Simulation summary

clean TiN(100) surface, ordered monolayer of the phosphonic acid C4H11O3P (R-PO(OH)2 → RPO3* + H2, R = butyl), surface density 4.48 molecules per nm², 2 in each cell by optB88-vdW on rev-vdW-DF2 geometries (remark: not checked against measurements) -> reaction energy per molecule relative to the uncoated surface and gas-phase molecules (negative = favorable) -3.25 eV
clean (001) surface of monoclinic HfO₂, ordered monolayer of the amine C8H19N (R-NH2 → RNH2*, R = octyl), surface density 2.53 molecules per nm², 2 in each cell by BEEF-vdW on rev-vdW-DF2 geometries (remark: not checked against measurements; includes a rearrangement of the surface) -> reaction energy per molecule relative to the uncoated surface and gas-phase molecules (negative = favorable) -1.87 eV